Relaxed structures from a DFT study of S on C's site at the Si core of the Frank partial of vacancy type in SiC (P63mc)

They can include metastable forms and reference structures, such as a clean host or a free molecule. Learned potentials proposed many of the starting structures, and made any amorphous part.

The defect in the perfect supercell (C383SSi384, charge +2), relaxed in r2SCAN:
768
Lattice="15.992 -20.1532 0 15.992 20.1532 0 0 0 12.3107" pbc="T T T"
S 15.994 -18.301 0
Si 18.047 -17.54 0
C 17.792 -15.715 0
Si 15.993 -15.111 0
C 10.659 -13.223 0
C 15.992 -13.235 0
C 21.325 -13.225 0
Si 14.211 -12.586 0
Si 19.555 -12.584 0
C 8.884 -10.7 0
C 14.216 -10.7 0
C 19.547 -10.697 0
Si 10.658 -10.072 0
Si 15.992 -10.069 0
Si 21.326 -10.073 0
C 10.661 -8.187 0
C 15.992 -8.186 0
C 21.323 -8.187 0
Si 7.109 -7.56 0
Si 12.438 -7.554 0
Si 17.769 -7.553 0
Si 23.099 -7.557 0
C 7.11 -5.664 0
C 12.439 -5.662 0
C 17.769 -5.662 0
C 23.099 -5.663 0
Si 5.336 -5.047 0
Si 10.663 -5.039 0
Si 15.992 -5.037 0
Si 21.321 -5.039 0
Si 26.649 -5.046 0
C 5.335 -3.154 0
C 10.663 -3.15 0
C 21.321 -3.15 0
C 26.651 -3.153 0
C 15.992 -3.15 0
Si 3.564 -2.536 0
Si 8.889 -2.521 0
Si 14.216 -2.518 0
Si 19.544 -2.519 0
Si 24.87 -2.522 0
C 30.178 -0.66 0
C 3.56 -0.632 0
C 8.887 -0.625 0
C 14.215 -0.624 0
C 19.544 -0.625 0
C 24.875 -0.625 0
Si 5.347 -0.006 0
Si 10.667 -0.001 0
Si 15.992 -0.001 0
Si 21.318 -0.001 0
Si 26.645 -0.004 0
C 5.341 1.888 0
C 10.665 1.887 0
C 15.992 1.888 0
C 21.32 1.887 0
C 26.65 1.888 0
Si 7.127 2.521 0
Si 12.443 2.519 0
Si 17.767 2.519 0
Si 23.091 2.519 0
Si 28.407 2.537 0
C 7.112 4.414 0
C 12.44 4.413 0
C 17.768 4.413 0
C 23.097 4.414 0
C 28.428 4.423 0
Si 5.344 5.045 0
Si 10.666 5.038 0
Si 15.992 5.036 0
Si 21.318 5.038 0
Si 26.638 5.046 0
C 10.662 6.926 0
C 15.992 6.925 0
C 21.322 6.926 0
Si 8.888 7.558 0
Si 14.216 7.555 0
Si 19.544 7.555 0
Si 24.869 7.561 0
C 8.884 9.452 0
C 14.215 9.45 0
C 19.546 9.45 0
Si 10.662 10.073 0
Si 15.992 10.07 0
Si 21.322 10.073 0
C 10.66 11.963 0
C 15.992 11.961 0
C 21.324 11.962 0
Si 12.436 12.588 0
Si 17.77 12.586 0
C 12.436 14.485 0
C 17.77 14.487 0
Si 15.992 15.095 0
C 15.992 17.008 0
Si 14.184 17.581 0
Si 15.992 19.801 0
Si 13.298 -15.086 1.544
C 13.322 -13.215 1.54
C 18.662 -13.215 1.541
Si 11.54 -12.585 1.54
Si 16.884 -12.586 1.541
C 11.548 -10.697 1.539
C 16.88 -10.699 1.538
C 22.212 -10.7 1.539
Si 7.994 -10.076 1.539
Si 13.325 -10.071 1.539
Si 18.659 -10.071 1.539
C 7.997 -8.189 1.539
C 13.327 -8.187 1.539
C 18.657 -8.187 1.539
C 23.987 -8.189 1.539
Si 9.773 -7.556 1.539
Si 15.103 -7.553 1.539
Si 20.435 -7.555 1.539
Si 25.764 -7.561 1.539
C 9.774 -5.663 1.539
C 15.104 -5.662 1.539
C 20.433 -5.662 1.539
C 25.763 -5.664 1.539
Si 7.999 -5.041 1.539
Si 13.328 -5.037 1.539
Si 18.657 -5.037 1.539
Si 23.985 -5.041 1.539
C 2.676 -3.164 1.541
C 7.999 -3.151 1.539
C 23.986 -3.151 1.539
C 29.311 -3.164 1.546
C 13.328 -3.15 1.539
C 18.657 -3.15 1.539
Si 6.226 -2.524 1.54
Si 11.552 -2.519 1.539
Si 16.88 -2.518 1.539
Si 22.207 -2.52 1.539
Si 27.531 -2.529 1.541
C 6.223 -0.626 1.54
C 11.551 -0.625 1.539
C 16.88 -0.624 1.539
C 22.209 -0.625 1.539
C 27.538 -0.627 1.54
Si 2.689 -0.02 1.54
Si 8.005 -0.002 1.54
Si 13.329 -0.001 1.539
Si 18.655 -0.001 1.539
Si 23.981 -0.002 1.539
C 8.002 1.887 1.54
C 13.328 1.888 1.539
C 18.656 1.888 1.539
C 23.983 1.887 1.538
Si 9.782 2.519 1.539
Si 15.105 2.519 1.539
Si 20.43 2.519 1.539
Si 25.75 2.521 1.539
C 4.45 4.416 1.542
C 9.776 4.413 1.539
C 15.104 4.413 1.539
C 20.433 4.413 1.539
C 25.762 4.415 1.539
Si 8.004 5.04 1.54
Si 13.329 5.037 1.539
Si 18.655 5.037 1.539
Si 23.979 5.04 1.539
C 7.998 6.927 1.539
C 13.327 6.925 1.539
C 18.657 6.925 1.539
C 23.986 6.927 1.539
Si 6.225 7.562 1.54
Si 11.552 7.556 1.539
Si 16.88 7.555 1.539
Si 22.207 7.557 1.539
C 11.55 9.451 1.539
C 16.881 9.45 1.539
C 22.211 9.451 1.539
Si 7.998 10.077 1.539
Si 13.327 10.071 1.539
Si 18.657 10.071 1.539
C 13.326 11.962 1.539
C 18.658 11.962 1.539
Si 15.103 12.586 1.539
Si 20.437 12.588 1.539
C 15.103 14.487 1.539
C 20.439 14.485 1.539
Si 13.321 15.095 1.542
Si 18.665 15.095 1.541
C 15.092 -15.714 1.557
Si 18.679 -15.086 1.558
C 0.904 -0.66 1.563
Si 29.304 -0.02 1.555
C 2.697 1.884 1.558
C 29.286 1.884 1.553
Si 4.493 2.523 1.558
Si 16.897 17.581 1.564
Si 14.965 -17.54 1.772
C 15.995 -18.269 3.107
Si 17.781 -17.616 3.091
C 17.77 -15.73 3.078
Si 16.001 -15.085 3.1
C 10.659 -13.224 3.078
C 15.993 -13.215 3.081
C 21.325 -13.224 3.079
Si 14.211 -12.583 3.082
Si 19.554 -12.584 3.083
C 8.884 -10.7 3.078
C 14.215 -10.697 3.078
C 19.547 -10.696 3.079
Si 10.659 -10.073 3.079
Si 15.992 -10.07 3.078
Si 21.326 -10.072 3.078
C 10.662 -8.187 3.078
C 15.992 -8.187 3.077
C 21.323 -8.187 3.078
Si 7.109 -7.559 3.078
Si 12.438 -7.554 3.078
Si 17.769 -7.553 3.078
Si 23.099 -7.557 3.078
C 7.11 -5.664 3.078
C 12.439 -5.662 3.078
C 17.769 -5.662 3.078
C 23.099 -5.663 3.078
Si 5.335 -5.045 3.079
Si 10.663 -5.039 3.078
Si 15.992 -5.037 3.078
Si 21.321 -5.038 3.078
Si 26.649 -5.045 3.079
C 5.335 -3.153 3.078
C 10.663 -3.151 3.078
C 21.321 -3.15 3.078
C 26.65 -3.153 3.079
C 15.992 -3.15 3.078
Si 3.564 -2.53 3.083
Si 8.889 -2.521 3.078
Si 14.216 -2.518 3.078
Si 19.543 -2.519 3.078
Si 24.869 -2.523 3.079
C 3.558 -0.628 3.079
C 8.887 -0.626 3.078
C 14.216 -0.625 3.078
C 19.544 -0.625 3.078
C 24.872 -0.627 3.078
C 30.205 -0.632 3.08
Si 5.344 -0.007 3.081
Si 10.667 -0.001 3.078
Si 15.992 -0.001 3.078
Si 21.318 -0.001 3.078
Si 26.641 -0.007 3.082
C 5.347 1.884 3.088
C 10.665 1.887 3.078
C 15.992 1.888 3.078
C 21.32 1.887 3.077
C 26.634 1.884 3.082
Si 7.126 2.52 3.083
Si 12.443 2.519 3.078
Si 17.767 2.519 3.078
Si 23.091 2.519 3.078
Si 28.386 2.524 3.103
C 7.113 4.414 3.079
C 12.44 4.413 3.078
C 17.768 4.413 3.078
C 23.097 4.414 3.078
C 28.423 4.416 3.08
Si 5.344 5.045 3.084
Si 10.666 5.038 3.078
Si 15.992 5.036 3.078
Si 21.318 5.038 3.078
Si 26.639 5.045 3.08
C 10.662 6.926 3.078
C 15.992 6.925 3.078
C 21.322 6.926 3.078
Si 8.888 7.558 3.078
Si 14.216 7.555 3.078
Si 19.544 7.555 3.078
Si 24.87 7.561 3.078
C 8.884 9.452 3.078
C 14.215 9.45 3.078
C 19.546 9.451 3.078
Si 10.662 10.073 3.078
Si 15.992 10.07 3.078
Si 21.322 10.073 3.078
C 10.66 11.963 3.078
C 15.992 11.962 3.078
C 21.324 11.963 3.078
Si 12.436 12.588 3.079
Si 17.77 12.587 3.079
C 12.435 14.485 3.08
C 17.77 14.485 3.079
Si 15.991 15.094 3.083
C 15.989 16.989 3.086
Si 14.211 17.616 3.082
Si 15.983 20.133 3.093
C 15.102 -15.737 4.62
Si 13.319 -15.106 4.621
Si 18.668 -15.105 4.622
C 13.325 -13.224 4.617
C 18.659 -13.222 4.617
Si 11.544 -12.59 4.617
Si 16.885 -12.582 4.62
C 11.549 -10.699 4.617
C 16.882 -10.695 4.617
C 22.212 -10.7 4.617
Si 7.994 -10.077 4.617
Si 13.325 -10.071 4.617
Si 18.659 -10.069 4.617
C 7.997 -8.189 4.617
C 13.327 -8.187 4.617
C 18.657 -8.185 4.617
C 23.987 -8.189 4.617
Si 9.773 -7.556 4.617
Si 15.103 -7.553 4.617
Si 20.435 -7.554 4.617
Si 25.764 -7.56 4.617
C 9.774 -5.663 4.617
C 15.104 -5.661 4.616
C 20.434 -5.662 4.617
C 25.763 -5.664 4.617
Si 7.999 -5.041 4.617
Si 13.328 -5.037 4.616
Si 18.657 -5.037 4.616
Si 23.985 -5.041 4.617
C 2.667 -3.154 4.617
C 7.999 -3.152 4.617
C 13.328 -3.15 4.616
C 23.986 -3.151 4.617
C 29.316 -3.155 4.618
C 18.657 -3.15 4.616
Si 6.226 -2.524 4.618
Si 11.553 -2.519 4.617
Si 16.88 -2.518 4.616
Si 22.207 -2.52 4.617
Si 27.536 -2.525 4.618
C 0.89 -0.629 4.617
C 6.223 -0.627 4.618
C 11.552 -0.625 4.616
C 16.88 -0.625 4.616
C 22.208 -0.625 4.617
C 27.539 -0.626 4.617
Si 2.671 -0.005 4.618
Si 8.004 -0.003 4.618
Si 13.329 -0.001 4.616
Si 18.655 -0.001 4.616
Si 23.98 -0.003 4.617
Si 29.309 -0.007 4.622
C 2.668 1.888 4.615
C 8.003 1.886 4.619
C 13.329 1.887 4.616
C 18.656 1.888 4.616
C 23.98 1.887 4.618
C 29.314 1.888 4.619
Si 4.454 2.522 4.62
Si 9.782 2.519 4.618
Si 15.105 2.519 4.616
Si 20.429 2.519 4.616
Si 25.746 2.521 4.622
C 4.445 4.415 4.617
C 9.776 4.413 4.617
C 15.104 4.413 4.617
C 20.433 4.413 4.616
C 25.76 4.414 4.618
Si 8.004 5.04 4.618
Si 13.329 5.037 4.617
Si 18.655 5.037 4.616
Si 23.979 5.04 4.617
C 7.998 6.927 4.617
C 13.327 6.925 4.616
C 18.657 6.925 4.617
C 23.986 6.927 4.617
Si 6.225 7.562 4.618
Si 11.552 7.556 4.617
Si 16.88 7.555 4.616
Si 22.207 7.557 4.617
C 16.881 9.45 4.616
C 11.55 9.451 4.617
C 22.211 9.451 4.617
Si 7.998 10.077 4.617
Si 13.327 10.071 4.617
Si 18.657 10.071 4.617
C 13.326 11.961 4.617
C 18.658 11.962 4.617
Si 15.102 12.586 4.618
Si 20.436 12.591 4.617
C 15.101 14.484 4.619
C 20.436 14.488 4.617
Si 13.323 15.104 4.618
Si 18.66 15.105 4.618
Si 16.884 17.621 4.621
Si 15.095 -17.629 4.652
C 15.999 -18.272 6.155
Si 17.777 -17.629 6.155
C 17.77 -15.737 6.155
Si 15.996 -15.103 6.155
C 10.66 -13.226 6.155
C 15.993 -13.222 6.155
C 21.325 -13.225 6.155
Si 14.214 -12.587 6.155
Si 19.552 -12.588 6.155
C 8.884 -10.701 6.155
C 14.215 -10.698 6.155
C 19.547 -10.698 6.155
Si 10.659 -10.074 6.155
Si 15.992 -10.069 6.155
Si 21.325 -10.073 6.155
C 10.662 -8.188 6.155
C 15.992 -8.185 6.155
C 21.323 -8.187 6.155
Si 7.108 -7.559 6.155
Si 12.438 -7.554 6.155
Si 17.769 -7.553 6.155
Si 23.099 -7.557 6.155
C 7.109 -5.664 6.155
C 12.439 -5.662 6.155
C 17.769 -5.661 6.155
C 23.098 -5.663 6.155
Si 5.334 -5.044 6.155
Si 10.664 -5.039 6.155
Si 15.992 -5.037 6.155
Si 21.321 -5.038 6.155
Si 26.65 -5.044 6.155
C 5.333 -3.152 6.155
C 10.664 -3.151 6.155
C 21.321 -3.15 6.155
C 26.651 -3.152 6.155
C 15.992 -3.15 6.155
Si 3.56 -2.525 6.155
Si 8.89 -2.521 6.155
Si 14.216 -2.518 6.155
Si 19.543 -2.519 6.155
Si 24.871 -2.522 6.155
C 3.555 -0.625 6.155
C 8.888 -0.626 6.155
C 14.216 -0.625 6.155
C 19.544 -0.625 6.155
C 24.873 -0.626 6.155
C 30.207 -0.627 6.155
Si 5.338 -0.004 6.155
Si 10.667 -0.001 6.155
Si 15.992 -0.001 6.155
Si 21.317 -0.001 6.155
Si 26.643 -0.004 6.155
C 5.335 1.887 6.155
C 10.666 1.887 6.155
C 15.992 1.888 6.155
C 21.317 1.887 6.155
C 26.646 1.887 6.155
Si 7.118 2.52 6.155
Si 12.443 2.519 6.155
Si 17.767 2.519 6.155
Si 23.088 2.519 6.155
Si 28.413 2.522 6.155
C 7.111 4.414 6.155
C 12.44 4.413 6.155
C 17.769 4.413 6.155
C 23.096 4.414 6.155
C 28.426 4.414 6.155
Si 5.34 5.042 6.155
Si 10.666 5.038 6.155
Si 15.992 5.036 6.155
Si 21.317 5.038 6.155
Si 26.644 5.043 6.155
C 10.663 6.926 6.155
C 15.992 6.925 6.155
C 21.321 6.926 6.155
Si 8.889 7.559 6.155
Si 14.216 7.555 6.155
Si 19.544 7.555 6.155
Si 24.871 7.56 6.155
C 14.215 9.45 6.155
C 8.885 9.452 6.155
C 19.546 9.45 6.155
Si 10.662 10.074 6.155
Si 15.992 10.07 6.155
Si 21.322 10.074 6.155
C 10.66 11.963 6.155
C 15.992 11.961 6.155
C 21.323 11.963 6.155
Si 12.437 12.589 6.155
Si 17.769 12.589 6.155
C 12.436 14.487 6.155
C 17.769 14.487 6.155
Si 15.992 15.103 6.155
C 15.991 16.999 6.155
Si 14.213 17.625 6.155
Si 15.991 20.142 6.155
Si 15.095 -17.629 7.659
C 15.102 -15.737 7.691
Si 13.319 -15.106 7.69
Si 18.668 -15.105 7.688
C 13.326 -13.224 7.694
C 18.659 -13.222 7.693
Si 11.544 -12.59 7.693
Si 16.885 -12.582 7.69
C 11.549 -10.699 7.694
C 16.882 -10.695 7.694
C 22.212 -10.7 7.694
Si 7.994 -10.076 7.694
Si 13.325 -10.071 7.693
Si 18.659 -10.069 7.693
C 7.997 -8.189 7.694
C 13.327 -8.187 7.694
C 18.657 -8.185 7.694
C 23.987 -8.189 7.694
Si 9.773 -7.556 7.694
Si 15.103 -7.553 7.694
Si 20.435 -7.554 7.694
Si 25.764 -7.56 7.694
C 9.774 -5.663 7.694
C 15.104 -5.661 7.694
C 20.434 -5.662 7.694
C 25.763 -5.664 7.694
Si 7.999 -5.041 7.694
Si 13.328 -5.037 7.694
Si 18.657 -5.037 7.694
Si 23.985 -5.041 7.694
C 2.667 -3.154 7.693
C 7.999 -3.152 7.694
C 13.328 -3.15 7.694
C 23.986 -3.151 7.694
C 29.316 -3.155 7.693
C 18.657 -3.15 7.694
Si 6.226 -2.524 7.693
Si 11.553 -2.519 7.694
Si 16.88 -2.518 7.694
Si 22.207 -2.52 7.694
Si 27.536 -2.525 7.693
C 0.89 -0.629 7.693
C 6.223 -0.627 7.692
C 11.552 -0.625 7.694
C 16.88 -0.624 7.694
C 22.208 -0.625 7.694
C 27.539 -0.626 7.694
Si 2.671 -0.005 7.693
Si 8.004 -0.003 7.693
Si 13.329 -0.001 7.694
Si 18.655 -0.001 7.694
Si 23.98 -0.003 7.693
Si 29.309 -0.007 7.688
C 2.669 1.888 7.695
C 8.003 1.886 7.691
C 13.329 1.887 7.694
C 18.655 1.888 7.695
C 23.98 1.887 7.693
C 29.314 1.888 7.691
Si 4.454 2.522 7.69
Si 9.782 2.519 7.693
Si 15.105 2.519 7.694
Si 20.429 2.519 7.695
Si 25.746 2.521 7.689
C 4.445 4.415 7.694
C 9.776 4.413 7.694
C 15.104 4.413 7.694
C 20.433 4.413 7.694
C 25.76 4.414 7.693
Si 8.004 5.04 7.693
Si 13.329 5.037 7.694
Si 18.655 5.037 7.694
Si 23.979 5.04 7.694
C 7.998 6.927 7.694
C 13.327 6.925 7.694
C 18.657 6.925 7.694
C 23.986 6.927 7.694
Si 6.225 7.562 7.693
Si 11.552 7.556 7.694
Si 16.88 7.554 7.694
Si 22.207 7.557 7.694
C 16.881 9.45 7.694
C 11.55 9.451 7.694
C 22.211 9.451 7.694
Si 7.998 10.077 7.694
Si 13.327 10.071 7.694
Si 18.657 10.071 7.694
C 13.326 11.961 7.694
C 18.658 11.962 7.694
Si 15.102 12.586 7.693
Si 20.436 12.591 7.694
C 15.101 14.484 7.692
C 20.436 14.488 7.694
Si 13.323 15.104 7.693
Si 18.66 15.105 7.693
Si 16.884 17.621 7.689
C 15.995 -18.27 9.203
Si 17.781 -17.616 9.22
C 17.77 -15.73 9.233
Si 16.001 -15.085 9.211
C 10.659 -13.224 9.232
C 15.993 -13.215 9.23
C 21.325 -13.224 9.232
Si 14.211 -12.583 9.229
Si 19.554 -12.584 9.228
C 8.884 -10.7 9.233
C 14.215 -10.697 9.232
C 19.547 -10.696 9.232
Si 10.659 -10.073 9.232
Si 15.992 -10.07 9.232
Si 21.326 -10.072 9.233
C 10.662 -8.187 9.233
C 15.992 -8.186 9.233
C 21.323 -8.187 9.233
Si 7.109 -7.559 9.233
Si 12.438 -7.554 9.233
Si 17.769 -7.553 9.233
Si 23.099 -7.557 9.233
C 7.11 -5.664 9.233
C 12.439 -5.662 9.233
C 17.769 -5.662 9.233
C 23.099 -5.663 9.233
Si 5.335 -5.045 9.232
Si 10.663 -5.039 9.233
Si 15.992 -5.037 9.233
Si 21.321 -5.038 9.233
Si 26.649 -5.045 9.232
C 5.335 -3.153 9.232
C 10.663 -3.151 9.233
C 21.321 -3.15 9.233
C 26.65 -3.153 9.231
C 15.992 -3.15 9.233
Si 3.564 -2.53 9.228
Si 8.889 -2.521 9.232
Si 14.216 -2.518 9.233
Si 19.543 -2.519 9.233
Si 24.869 -2.523 9.232
C 3.558 -0.628 9.231
C 8.887 -0.626 9.232
C 14.216 -0.625 9.233
C 19.544 -0.625 9.233
C 24.872 -0.627 9.233
C 30.205 -0.632 9.23
Si 5.344 -0.007 9.23
Si 10.667 -0.001 9.233
Si 15.992 -0.001 9.233
Si 21.318 -0.001 9.233
Si 26.641 -0.006 9.229
C 5.347 1.884 9.222
C 10.665 1.887 9.232
C 15.992 1.888 9.233
C 21.32 1.887 9.233
C 26.634 1.884 9.228
Si 7.126 2.52 9.228
Si 12.443 2.519 9.233
Si 17.767 2.519 9.233
Si 23.091 2.519 9.233
Si 28.386 2.524 9.207
C 7.113 4.414 9.232
C 12.44 4.413 9.233
C 17.768 4.413 9.233
C 23.097 4.414 9.233
C 28.423 4.416 9.23
Si 5.344 5.045 9.227
Si 10.666 5.038 9.233
Si 15.992 5.036 9.233
Si 21.318 5.038 9.233
Si 26.639 5.045 9.23
C 10.662 6.926 9.233
C 15.992 6.925 9.233
C 21.322 6.926 9.233
Si 8.888 7.558 9.233
Si 14.216 7.555 9.233
Si 19.544 7.555 9.233
Si 24.87 7.561 9.232
C 8.884 9.452 9.233
C 14.215 9.45 9.233
C 19.546 9.451 9.233
Si 10.662 10.073 9.233
Si 15.992 10.07 9.233
Si 21.322 10.073 9.233
C 10.66 11.963 9.233
C 15.992 11.962 9.233
C 21.324 11.963 9.232
Si 12.436 12.588 9.232
Si 17.77 12.587 9.232
C 12.435 14.485 9.23
C 17.77 14.485 9.232
Si 15.991 15.094 9.228
C 15.989 16.989 9.224
Si 14.211 17.616 9.229
Si 15.983 20.133 9.218
Si 14.965 -17.54 10.539
C 0.904 -0.66 10.748
Si 16.897 17.581 10.746
C 15.092 -15.714 10.754
Si 13.298 -15.086 10.767
Si 18.679 -15.086 10.753
C 13.322 -13.215 10.77
C 18.661 -13.215 10.77
Si 11.54 -12.585 10.771
Si 16.884 -12.586 10.77
C 11.548 -10.697 10.772
C 16.88 -10.699 10.773
C 22.212 -10.7 10.772
Si 7.994 -10.076 10.771
Si 13.325 -10.071 10.771
Si 18.659 -10.071 10.771
C 7.997 -8.189 10.772
C 13.327 -8.187 10.772
C 18.657 -8.187 10.772
C 23.987 -8.189 10.772
Si 9.773 -7.556 10.771
Si 15.104 -7.553 10.772
Si 20.435 -7.555 10.772
Si 25.764 -7.561 10.772
C 9.774 -5.662 10.772
C 15.104 -5.662 10.772
C 20.433 -5.662 10.772
C 25.763 -5.664 10.772
Si 7.999 -5.041 10.771
Si 13.328 -5.037 10.772
Si 18.657 -5.037 10.772
Si 23.985 -5.041 10.772
C 2.676 -3.164 10.769
C 7.999 -3.151 10.772
C 23.986 -3.151 10.772
C 29.311 -3.164 10.765
C 13.328 -3.15 10.772
C 18.657 -3.15 10.772
Si 6.226 -2.524 10.771
Si 11.552 -2.519 10.772
Si 16.88 -2.518 10.772
Si 22.207 -2.52 10.772
Si 27.531 -2.529 10.77
C 6.223 -0.626 10.771
C 11.551 -0.625 10.772
C 16.88 -0.624 10.772
C 22.209 -0.625 10.772
C 27.538 -0.627 10.771
Si 2.689 -0.02 10.771
Si 8.005 -0.002 10.771
Si 13.329 -0.001 10.772
Si 18.655 -0.001 10.772
Si 23.981 -0.002 10.772
Si 29.304 -0.02 10.756
C 2.697 1.884 10.752
C 8.002 1.887 10.771
C 13.328 1.888 10.772
C 18.656 1.888 10.772
C 23.983 1.887 10.772
C 29.286 1.884 10.758
Si 4.493 2.523 10.753
Si 9.782 2.519 10.771
Si 15.105 2.519 10.772
Si 20.43 2.519 10.772
Si 25.75 2.522 10.771
C 4.45 4.416 10.769
C 9.776 4.413 10.772
C 15.104 4.413 10.772
C 20.433 4.413 10.772
C 25.762 4.415 10.771
Si 8.004 5.04 10.771
Si 13.329 5.037 10.772
Si 18.655 5.037 10.772
Si 23.979 5.04 10.772
C 7.998 6.927 10.772
C 13.327 6.925 10.772
C 18.657 6.925 10.772
C 23.986 6.927 10.772
Si 6.225 7.562 10.771
Si 11.552 7.556 10.772
Si 16.88 7.555 10.772
Si 22.207 7.557 10.772
C 11.55 9.451 10.772
C 16.881 9.45 10.772
C 22.211 9.451 10.772
Si 7.998 10.077 10.772
Si 13.327 10.071 10.772
Si 18.657 10.071 10.772
C 13.326 11.962 10.771
C 18.658 11.962 10.772
Si 15.103 12.586 10.772
Si 20.437 12.588 10.772
C 15.103 14.486 10.771
C 20.439 14.485 10.772
Si 13.321 15.095 10.768
Si 18.665 15.095 10.77
